Pb7SbS8 (Cm), far pair
functional: SevenNet-0 (machine-learned potential)
interaction energy of the pair (negative for attraction): 0.054 eV

Mg6Zn6S5ClSe6 (P3m1), middle pair
functional: DFT (PBE)
remark: doubtful
interaction energy of the pair (negative for attraction): -0.044 eV

Al6InGeP6As2 (P1), close pair
functional: optB88-vdW
remark: doubtful: it includes the strain energy of another functional's geometry
interaction energy of the pair (negative for attraction): -0.059 eV

Si6ON7 (Pm), close pair
functional: DFT (PBE)
remark: doubtful: it includes the strain energy of another functional's geometry
interaction energy of the pair (negative for attraction): -2.189 eV

YTh3P7Cl (Pm), middle pair
functional: r2SCAN+SOC
remark: doubtful: it includes the strain energy of another functional's geometry
interaction energy of the pair (negative for attraction): 0.356 eV

Ge3Si8P (Cm), far pair
functional: GFN1-xTB (tight binding)
remark: doubtful: the cells may differ in a second way, such as a distortion that only some of them made, so their differences needn't come from the stated change
interaction energy of the pair (negative for attraction): 0.350 eV

GaAl6SiAs8 (P1), close pair
functional: DFT (PBEsol)
remark: doubtful
interaction energy of the pair (negative for attraction): -0.047 eV

In8RuP6As3 (Cm), close pair
functional: SevenNet-0 (machine-learned potential)
interaction energy of the pair (negative for attraction): 0.078 eV

ordered Sn3Si6.5Ge10.5Al (P1), far pair
functional: DFT (r2SCAN)
interaction energy of the pair (negative for attraction): 0.298 eV

BiSi15 (P1), far pair
functional: SCAN
remark: doubtful: it includes the strain energy of another functional's geometry
interaction energy of the pair (negative for attraction): 0.070 eV

Pt2Pd2Te7S (P3m1), far pair
functional: PET-MAD-S 1.6 (machine-learned potential)
interaction energy of the pair (negative for attraction): -0.110 eV

Y2Sc2Si2O9F (P1), close pair
functional: DFT (PBEsol)
remark: doubtful: the reference from which the result counts may be unsound
interaction energy of the pair (negative for attraction): -1.806 eV

Li21Al2Ga12 (P1), middle pair
functional: DFT (PBE)
remark: doubtful: it includes the strain energy of another functional's geometry
interaction energy of the pair (negative for attraction): -0.002 eV

Si7Sb (R3m), close pair
functional: DFT (r2SCAN)
remark: doubtful
interaction energy of the pair (negative for attraction): 0.248 eV

Ga8As7S (Cm), close pair
functional: DFT (PBEsol)
remark: doubtful
interaction energy of the pair (negative for attraction): -0.023 eV

NiPt7 (Fmmm), close pair
functional: vdW-DF
remark: doubtful: it includes the strain energy of another functional's geometry
interaction energy of the pair (negative for attraction): -0.142 eV

Ga5AlSiAs5 (R3), middle pair
functional: SevenNet-l3i5 (machine-learned potential)
interaction energy of the pair (negative for attraction): -0.130 eV

In3Al6CN8 (P1), far pair
functional: PBE+D3(BJ)
remark: doubtful: it includes the strain energy of another functional's geometry
interaction energy of the pair (negative for attraction): 0.004 eV

Sc9Al6C2N13 (Cm), far pair
functional: MACE-MPA-0 (machine-learned potential)
interaction energy of the pair (negative for attraction): 0.267 eV

Sr6Si4Sb7Se (P1), far pair
functional: DFT (r2SCAN)
interaction energy of the pair (negative for attraction): -0.022 eV

Hf2Sn6PS15 (Cm), close pair
functional: r2SCAN+D3(BJ)
remark: doubtful: it includes the strain energy of another functional's geometry
interaction energy of the pair (negative for attraction): -0.089 eV

GeSn3PO7 (P1), close pair
functional: PET-OMat-S+D3(BJ) (machine-learned potential)
interaction energy of the pair (negative for attraction): -2.154 eV

Si7P (R-3m), close pair
functional: GFN1-xTB (tight binding)
interaction energy of the pair (negative for attraction): -0.236 eV

ordered In3Te3.5Se0.5 (R3m), far pair
functional: rVV10
interaction energy of the pair (negative for attraction): -0.019 eV

ordered BSi6.5Sn7.5 (Cm), close pair
functional: DFT (r2SCAN)
remark: doubtful
interaction energy of the pair (negative for attraction): 0.269 eV

Sc6Ga2CN7 (Cm), far pair
functional: DFT (PBE)
remark: doubtful
interaction energy of the pair (negative for attraction): 0.397 eV

Na4Li2MnBrCl7 (Pmm2), far pair
functional: DFT (r2SCAN)
remark: doubtful: it includes the strain energy of another functional's geometry
interaction energy of the pair (negative for attraction): 0.013 eV

MgCdZn4O5Cl (P1), far pair
functional: DFT (LDA)
remark: doubtful: it includes the strain energy of another functional's geometry
interaction energy of the pair (negative for attraction): 0.160 eV

W4PS5Se2 (P3m1), close pair
functional: DFT (LDA)
remark: doubtful: it includes the strain energy of another functional's geometry
interaction energy of the pair (negative for attraction): 0.166 eV

Zr3Ti10Mo2N15 (P1), close pair
functional: r2SCAN+SOC
remark: doubtful: it includes the strain energy of another functional's geometry
interaction energy of the pair (negative for attraction): 0.088 eV

Ga8GeAs7 (Fmm2), close pair
functional: DFT (PBEsol)
remark: doubtful
interaction energy of the pair (negative for attraction): 0.198 eV

B11SiAs2 (P1), far pair
functional: PET-MAD-S 1.6+D3(BJ) (machine-learned potential)
remark: doubtful: the cells may differ in a second way, such as a distortion that only some of them made, so their differences needn't come from the stated change
interaction energy of the pair (negative for attraction): 1.577 eV